Calculated properties

With r2SCAN+rVV10, we obtain for IrBa2 [#12] a mean Bader charge (Ba) of 0.84 e and a mean Bader charge (Ir) of -1.66 e.

Calculations on Sc2La3S7 [#8] with r2SCAN meta-GGA yield a mean Bader charge (La) of 1.87 e, a mean Bader charge (Sc) of 1.83 e and a mean Bader charge (S) of -1.32 e.